Computed values

With r2SCAN+rVV10, we obtain for C6H16Br6N4O4Re [P-1] an other spins edge below the valence band top of 0.59 eV and an other spins edge above the conduction band bottom of 0.47 eV.
Calculations on GdK3O8P2 [P2_1/m] with DFT-r2SCAN yield an other spins edge below the valence band top of 0.02 eV and an other spins edge above the conduction band bottom of 1.18 eV.